Compound  Case  Method  Remark  E_ads for reactive adsorption from the gas phase (negative if exothermic) [eV]
CF2 adsorbed on amorphous HfO2 (F: 6.7 nm⁻²)  coverage 0.84 per nm², reacted: split into CF (on Hf and O) and F (on Hf), 1 C-F bond opened  ωB97M-V//r2SCAN+rVV10  not checked against measurements; one small patch, and a learned potential made the glass; the surface is metastable, as it has a lower form; other products may be lower  -1.65
MoO2Cl2 on unpassivated, bare Co(0001)  coverage 1.19 per nm², reacted: split into MoO2Cl (on Co) and Cl (on Co), 1 Mo-Cl bond opened  r2SCAN+rVV10  this method missed its lab check; other products may be lower  -3.09
HF adsorbed on hydroxylated α-Al2O3(0001), with 5.1 terminal OH and 5.1 bridging OH per nm²  coverage 0.73 per nm², reacted: split into F (on Al) and OH2 (with OH from the surface, unbound), 1 F-H bond opened  r2SCAN+rVV10  not checked against measurements; other products may be lower  -1.48
H2O2 adsorbate on a clean NiSi(010) substrate, space group Pnma (No. 62, standard setting), b shortest  coverage 0.89 per nm², reacted: split into 2 × OH (on Si), 1 O-O bond opened  vdW-DF2  not checked against measurements; the thin slab distorts; the surface is metastable, as it has a lower form; other products may be lower  -5.89
adsorbed N2O on the distorted bare c-TaN(100) surface  coverage 0.65 per nm², reacted: split into N2 (on Ta) and O (on Ta), 1 N-O bond opened  r2SCAN+rVV10  this method missed its lab check; the thin slab distorts; the surface is metastable, as it has a lower form; other products may be lower  -5.54
EtSH adsorbed on bare Si(100), with buckled dimers (p(2×2))  coverage 0.85 per nm², reacted: split into C2H5S (on Si) and H (on Si), 1 S-H bond opened  rev-vdW-DF2//r2SCAN+rVV10  the same calculation in r2SCAN+rVV10 missed its lab check; other products may be lower  -2.54
NF3 adsorbed on the fluorinated wurtzite ZnO(10-10) surface with a surface F density of 11.9 nm⁻²  coverage 0.75 per nm², reacted: split into NO (with O from the surface, unbound) and 3 × F (on Zn), 3 F-N bonds opened  ωB97M-V//r2SCAN+rVV10  not checked against measurements; the surface is metastable, as it has a lower form; other products may be lower  -4.52
NF3 adsorbed on bare Mo(110)  coverage 0.89 per nm², reacted: split into N (on Mo) and 3 × F (on Mo), 3 F-N bonds opened  r2SCAN+rVV10  this method missed its lab check; other products may be lower  -12.87
AlCl3* on rutile SnO2(110) fluorinated with 4.7 on-top and 4.7 bridging F per nm²  coverage 0.78 per nm², reacted: split into AlFCl2 (with F from the surface, on F) and Cl (on Sn), 1 Al-Cl bond opened  HSE06-D3//r2SCAN+rVV10  not checked against measurements; depends on the slab's thickness; counts from the monomer, though the vapour can be largely dimers; other products may be lower  -1.93
AlMe2(OiPr) adsorbed on bare bixbyite In2O3(111)  coverage 0.56 per nm², reacted: split into AlC4H10O (on In and O) and CH3 (on O), 1 Al-C bond opened  RPBE-D3//r2SCAN+rVV10  not checked against measurements; electrons probably enter the slab's conduction band, so it's sensitive to the cell and method; counts from the monomer, though the vapour can be largely dimers; other products may be lower  -2.98
SF6 adsorbed on Si0.5Ge0.5(100)-(2×1), with one H on each dimer atom  coverage 0.82 per nm², reacted: split into SF4 (unbound) and 2 × F (on Si), 2 S-F bonds opened  HSE06-D3//r2SCAN+rVV10  not checked against measurements; one random arrangement of the alloy; other products may be lower  -3.54
hexafluoroacetylacetone (enol) adsorbed on bare amorphous InGaZnO4  coverage 0.86 per nm², reacted: split into C5HO2F6 (on In and Zn) and H (on O), 1 O-H bond opened  r2SCAN+rVV10  not checked against measurements; one small patch, and a learned potential made the glass; other products may be lower  -2.62
XeF2 on β-Si3N4(0001) with 6.0 F and 6.0 NH per nm²  coverage 0.67 per nm², reacted: split into Xe (unbound) and 2 × F (on Si), 2 Xe-F bonds opened  RPBE-D3//r2SCAN+rVV10  not checked against measurements; other products may be lower  -0.53
SiI4 adsorbed on the clean Si-Co-Si-terminated CoSi2(111) surface  coverage 0.91 per nm², reacted: split into SiI2 (on Co and Si) and 2 × I (on Co and Si), 2 I-Si bonds opened  rev-vdW-DF2  not checked against measurements; other products may be lower  -2.87
Si2Cl6 adsorbed on dried amorphous SiO2, with strained, exposed Si and 1.4 free OH per nm²  coverage 0.69 per nm², reacted: split into Si2Cl5 (on O) and Cl (on Si), 1 Si-Cl bond opened  rev-vdW-DF2//r2SCAN+rVV10  the same calculation in r2SCAN+rVV10 missed its lab check; one small patch, and a learned potential made the glass; the surface is metastable, as it has a lower form; other products may be lower  -2.87
Ta(NMe2)5 adsorbed on bare W(110)  coverage 0.88 per nm², reacted: split into TaC8H24N4 (on W) and C2H6N (on W), 1 Ta-N bond opened  vdW-DF2  the same calculation in r2SCAN+rVV10 missed its lab check; other products may be lower  -0.93
acetylacetone (enol) adsorbed on bare TiN(111), ending in Ti  coverage 1.08 per nm², reacted: split into C5H7O2 (on Ti) and H (on Ti), 1 O-H bond opened  r2SCAN+rVV10  this method missed its lab check; the slab's magnetism is unchecked; the slab's magnetism is probably much exaggerated; other products may be lower  -7.08
atomic O adsorbed on hydroxylated β-Ga2O3(010), with 5.8 terminal OH and 5.8 bridging OH per nm²  coverage 0.73 per nm², reacted: O2H (with OH from the surface, on Ga)  RPBE-D3//r2SCAN+rVV10  not checked against measurements; other products may be lower  -1.93
HBr adsorbed on bare NiAl(110)  coverage 1.08 per nm², reacted: split into Br (on Al and Ni) and H (on Ni), 1 Br-H bond opened  vdW-DF2  the same calculation in r2SCAN+rVV10 missed its lab check; other products may be lower  -1.13
ZrCp(NMe2)3 adsorbed on bare rutile TiO2(110)  coverage 0.87 per nm², reacted: split into ZrC9H17N2 (on O and Ti) and C2H6N (on Ti), 1 Zr-N bond opened  rev-vdW-DF2//r2SCAN+rVV10  not checked against measurements; depends on the slab's thickness; other products may be lower  -3.61
SiCl4 adsorbate on a bare diamond(100) slab, symmetric (2×1) dimer reconstruction  coverage 0.99 per nm², reacted: split into SiCl3 (on C) and Cl (on C), 1 Si-Cl bond opened  RPBE-D3//r2SCAN+rVV10  the same calculation in r2SCAN+rVV10 missed its lab check; other products may be lower  -1.65
SiH4 on unpassivated, bare Rh(111)  coverage 1.01 per nm², reacted: split into SiH (on Rh) and 3 × H (on Rh), 3 Si-H bonds opened  RPBE  the same calculation in r2SCAN+rVV10 missed its lab check  -2.68
F2 adsorbed on hydroxylated hexagonal La2O3(0001) with 10.0 OH per nm²  coverage 0.83 per nm², reacted: split into 2 × F (on La), 1 F-F bond opened  r2SCAN+rVV10  not checked against measurements; one of several forms of this termination; the surface is metastable, as it has a lower form  -5.97
W(NtBu)2(NMe2)2 adsorbed on bare Ru(0001)  coverage 0.63 per nm², reacted: split into WC10H24N3 (on Ru) and C2H6N (on Ru), 1 W-N bond opened  rev-vdW-DF2  the same calculation in r2SCAN+rVV10 missed its lab check; other products may be lower  -3.38